{"formula": "hydroxyl-terminated monoclinic HfO2(-111) with 2.3 terminal and 2.3 bridged OH per nm²", "case": "band of the bend of CH bonded to two C and Hf (mixed with the C-C stretch of CH bonded to two C and Hf; the 4th highest in wavenumber of 6 such; 4 modes per cell) at the reacting site after the step O-H* + HfCp2Cl2 → O-Hf(C5H5)2Cl* + HCl, cell covering 1.3 square nanometres", "xc": "r2SCAN+rVV10", "remark": "the product may have lower forms", "share of the named motion in the band [%]": 61}
{"formula": "clean Mo(110) surface", "case": "band of the wag of CH2 bonded to C and three Mo (one mode per cell) at the reacting site before the step Et* + H* → C2H6 (earlier: C2H6 dissociates at a bond to H), cell covering 1.1 square nanometres", "xc": "r2SCAN+rVV10", "share of the named motion in the band [%]": 68}
{"formula": "a-Si3N4 with NH2 and NH surface densities of 4.3 and 4.3 nm⁻²", "case": "band of the antisymmetric Si-C stretch of CH3 bonded to Si (mixed with the antisymmetric Si-N stretch of N bonded to three Si; the higher in wavenumber of 2 such; one mode per cell) at the reacting site after the step N-H* + SiMe3(NMe2) → N-SiMe3* + HNMe2, cell covering 1.2 square nanometres", "xc": "r2SCAN+rVV10", "remark": "one small patch, and a learned potential made the glass; the product may have lower forms; less sure, as it couples to atoms that were held", "share of the named motion in the band [%]": 40}
{"formula": "OH-terminated α-cristobalite SiO2(101) with 4.9 single Si-OH groups per nm²", "case": "band of the torsion of OH bonded to Si (mixed with the bend of OH bonded to Al; one mode per cell) at the reacting site before the step Al-O-H* + Hf(NMe2)4 → Al-O-Hf(NMe2)3* + HNMe2 (earlier: AlMe3 monomer binds at O-H and loses Me as CH4, then H2O replaces the grafted group's Me with OH, releasing CH4 (twice)), cell covering 1.6 square nanometres", "xc": "r2SCAN+rVV10", "share of the named motion in the band [%]": 65}
{"formula": "(0001)-oriented α-Al2O3 with a hydroxylated surface (15.3 bridging OH sites/nm²)", "case": "band of the Si-N stretch of N bonded to two C and Si (one mode per cell) at the reacting site after the step O-H* + SiMe2(NMe2)2 → O-SiMe2(NMe2)* + HNMe2, cell covering 1.4 square nanometres", "xc": "r2SCAN+rVV10", "remark": "the product may have lower forms", "share of the named motion in the band [%]": 31}
{"formula": "Si(100)-(2×1), with one H on each dimer atom", "case": "band of the rock of CH3 bonded to Si (mixed with the antisymmetric Si-C stretch of CH3 bonded to Si; the 2nd highest in wavenumber of 3 such; 2 modes per cell) at the reacting site after the step Si-H* + SiMe3(NMe2) → Si-SiMe3* + HNMe2, 1.2 nm² cell", "xc": "r2SCAN+rVV10", "remark": "the product may have lower forms", "share of the named motion in the band [%]": 55}